Calculated properties

crystal & space group & theory & E$_{mix}$ (ref. ScAsO$_3$ and ScSbO$_3$, both R3m) [meV per atom] \\
\hline
Sc4SbAs3O12 & R3m & HSE06 & 2.445 \\